Simulation summary

formula  space group  case  method  remark  result
trigonal CrTi3C2N2  P3m1, trigonal  -  DFT-PBEsol  -  DOS near E_F (about ±0.2 eV) 0.526 states/eV per atom; shear modulus (VRH average) 141.6 GPa; VRH Young's modulus 363.3 GPa; C11 483.0 GPa; C12 138.0 GPa; C13 157.0 GPa
CsCl-type cobalt monosilicide  Pm-3m, cubic  -  DFT-r2SCAN  -  DOS near E_F (about ±0.2 eV) 0.516 states/eV per atom; average electron speed at the Fermi level 2.563 10⁵ m/s; spin polarization near the Fermi level -65.46 %; max. atomic spin moment m_s 0.943 Bohr magnetons
W2Nb3Ni  Pmmm  on the lattice of W2Mo3Ni  optB88-vdW  -  DOS near E_F (about ±0.2 eV) 0.864 states/eV per atom
orthorhombic ordered Hf1.5Ti0.5N  Amm2, orthorhombic  -  DFT-HSE06  -  DOS near E_F (about ±0.2 eV) 0.308 states/eV per atom
tetragonal PdAuSi4  P4/mmm, tetragonal  -  MS-B86bl  -  DOS near E_F (about ±0.2 eV) 0.463 states/eV per atom
TaMo3Ni2Co2  Fmm2  on the lattice of TaMo3Rh2Co2  DFT-PBEsol  -  DOS near E_F (about ±0.2 eV) 0.857 states/eV per atom
tetragonal neptunium antimonide (NpSb)  P4/mmm, tetragonal  -  DFT-PBEsol  -  DOS near E_F (about ±0.2 eV) 3.104 states/eV per atom; average electron speed at the Fermi level 1.247 10⁵ m/s; spin polarization near the Fermi level 82.73 %; shear modulus (VRH average) 35.53 GPa; VRH Young's modulus 93.28 GPa; C11 118.1 GPa
orthorhombic W2Ru5Ni  Amm2, orthorhombic  under biaxial strain of -2% in the (001) plane  MS-B86bl  -  DOS near E_F (about ±0.2 eV) 0.601 states/eV per atom
Hf3Sn  Cmcm  -  vdW-DF3-opt1  -  DOS near E_F (about ±0.2 eV) 0.734 states/eV per atom
orthorhombic LaPdInGa2  Imm2, orthorhombic  -  vdW-DF-C09  -  DOS near E_F (about ±0.2 eV) 0.477 states/eV per atom
tetragonal Nb2Ti2BiSb  I4mm, tetragonal  -  TPSS  -  DOS near E_F (about ±0.2 eV) 0.774 states/eV per atom
KYNb2O6  I-42m  -  DFT (LDA)  -  DOS near E_F (about ±0.2 eV) 0.366 states/eV per atom
tetragonal SrPdPb3  I4mm, tetragonal  at the lattice parameters of SrPdSn3  r2SCAN+rVV10+SOC  doubtful  DOS near E_F (about ±0.2 eV) 0.272 states/eV per atom
Mn2Fe3Pt2Co  Pmm2  -  HISS  doubtful: the cell isn't fully relaxed  DOS near E_F (about ±0.2 eV) 0.188 states/eV per atom; spin polarization near the Fermi level 29.77 %; max. atomic spin moment m_s 4.303 Bohr magnetons
HgInSb  C2/m  on the lattice of HgBiSb  DFT-PBEsol  -  DOS near E_F (about ±0.2 eV) 0.534 states/eV per atom
Ca2Rh3Zn  R-3m  -  PBEsol+SOC  -  DOS near E_F (about ±0.2 eV) 0.835 states/eV per atom
tetragonal Sc2Ir  I4/mcm, tetragonal  -  LDA (VWN)  -  DOS near E_F (about ±0.2 eV) 1.232 states/eV per atom
tetragonal Cu5Zn4In  P4/mmm, tetragonal  uniaxially strained by -1.6% along [110]  r2SCAN+SOC  -  DOS near E_F (about ±0.2 eV) 0.217 states/eV per atom
C15 ScCo2  -  FM state  DFT (LDA)  -  DOS near E_F (about ±0.2 eV) 1.261 states/eV per atom; max. atomic spin moment m_s 0.002 Bohr magnetons
Pd3AgCu2Au2  R3m  -  DFT (LDA)  -  DOS near E_F (about ±0.2 eV) 0.381 states/eV per atom
orthorhombic CdGa3  Cmmm, orthorhombic  ε = +2% along [010], all other strain components zero  DFT-PBEsol  doubtful: it relaxed to a cell whose proportions differ from the given one's by over 8%  DOS near E_F (about ±0.2 eV) 0.352 states/eV per atom; average electron speed at the Fermi level 11.94 10⁵ m/s; energy relative to the unstrained structure 1.645 meV atom⁻¹; uniaxial tensile stress (negative in compression) 1.850 GPa
tetragonal Zr5Se4  I4/m, tetragonal  -  DFT-r2SCAN  -  DOS near E_F (about ±0.2 eV) 0.624 states/eV per atom
Ta5Al  Cmmm  +2.25% uniaxial strain along [010], other dimensions held  DFT-r2SCAN  -  DOS near E_F (about ±0.2 eV) 0.964 states/eV per atom; energy relative to the unstrained structure 7.396 meV atom⁻¹; uniaxial tensile stress (negative in compression) 5.995 GPa
orthorhombic CaPtAl2  Cmcm, orthorhombic  -  PBEsol+U+SOC  -  DOS near E_F (about ±0.2 eV) 0.407 states/eV per atom